- NaNi2In9 (space group P6/mmm): r²SCAN+rVV10 bulk modulus K 55 GPa